First-principles data

We ran DFT-PBE on cubic PtSbP [P213, no. 198] and found that its net magnetization is 0.0 Bohr magnetons per atom.
When Ba2BiOsO6 [R-3] is calculated with DFT (r2SCAN), the net magnetization is 0.0 Bohr magnetons per atom.
We ran DFT-PBE on CsCl-type CaHg [Pm-3m] and found that its net magnetization is 0.0 Bohr magnetons per atom.
We ran DFT (r2SCAN) on rhombohedral MnCaO2 [R-3m, no. 166] and found that its net magnetization is 0.0 Bohr magnetons per atom.
We ran DFT (r2SCAN) on tetragonal PtRhCsAs2 [I-4m2, no. 119] and found that its net magnetization is 0.0 Bohr magnetons per atom.
When triclinic Li2Rb2SiO4 [P-1, no. 2] is calculated with DFT (r2SCAN), the net magnetization is 0.0 Bohr magnetons per atom.
When tetragonal BaLi2Na2Te3 [P4mm, no. 99] is calculated with HSEsol, the net magnetization is 0.0 Bohr magnetons per atom.
We ran DFT-PBE on monoclinic Al2AgNaS4 [Pc, no. 7] and found that its net magnetization is 0.0 Bohr magnetons per atom.
We ran r²SCAN+rVV10 on orthorhombic Bi2RbIF6 [Imm2, no. 44] and found that its net magnetization is 0.0 Bohr magnetons per atom.
We ran hybrid DFT (HSE06) on LuY2O4I [C2/m] and found that its net magnetization is 0.0 Bohr magnetons per atom.
We ran DFT (r2SCAN) on monoclinic GaNa3TeO6 [C2, no. 5] and found that its net magnetization is 0.0 Bohr magnetons per atom.
When monoclinic SnLuCsS4 [C2/m, no. 12] is calculated with r²SCAN+rVV10, the net magnetization is 0.0 Bohr magnetons per atom.
We ran DFT (r2SCAN) on cubic Mn3N4 [Fd-3m, no. 227] and found that its net magnetization is 1.3 Bohr magnetons per atom.
When cubic NaB2H8 [Fm-3m, no. 225] is calculated with DFT (r2SCAN), the net magnetization is 0.0 Bohr magnetons per atom.
When monoclinic NiLaGeH [Cc, no. 9] is calculated with DFT (r2SCAN), the net magnetization is 0.0 Bohr magnetons per atom.
When Cs3Rb2OBr3 [P4/mmm] is calculated with r²SCAN+rVV10, the net magnetization is 0.0 Bohr magnetons per atom.
When orthorhombic Fe2SiO4 (iron orthosilicate) [Imm2, no. 44] is calculated with DFT (r2SCAN), the net magnetization is 1.1 Bohr magnetons per atom.
When tetragonal TlInTe2 (thallium indium ditelluride) [I-4m2, no. 119] is calculated with DFT (r2SCAN), the net magnetization is 0.0 Bohr magnetons per atom.
When SrMgF4 [Cmc21] is calculated with DFT (r2SCAN), the net magnetization is 0.0 Bohr magnetons per atom.
When CrGeO4 [I41md] is calculated with r²SCAN+U, the net magnetization is 0.3 Bohr magnetons per atom.
We ran DFT-PBEsol on hexagonal Mo3TlSe3 [P63/m, no. 176] and found that its net magnetization is 0.0 Bohr magnetons per atom.
We ran DFT (r2SCAN) on orthorhombic CuLaTe [Pnma, no. 62] and found that its net magnetization is 0.0 Bohr magnetons per atom.
We ran DFT (r2SCAN) on rhombohedral Be2MgRbF7 [R-3m, no. 166] and found that its net magnetization is 0.0 Bohr magnetons per atom.
When BaPd2GeP [P4/nmm] is calculated with DFT (r2SCAN), the net magnetization is 0.0 Bohr magnetons per atom.